[r2SCAN] orthorhombic Al₆AsP₅ (#21), +0.8% [010] uniaxial strain: first-shell Al bond distance (max.) = 2.436 angstrom, average transverse strain = -0.258 %
[HSE06] monoclinic Al₅As₂Sb₃ (#8), +0.75% (001) biaxial strain: first-shell Al bond distance (max.) = 2.671 angstrom, out-of-plane strain normal to (001) = -0.579 %
[r2SCAN] orthorhombic Al₂CoY (#63), +1.5% [100] uniaxial strain: first-shell Al bond distance (max.) = 2.780 angstrom, average transverse strain = -0.529 %
[r2SCAN] Ni2CuAl3 (Cmmm), at 10 GPa: first-shell Al bond distance (max.) = 2.861 angstrom, volume change = -5.288 %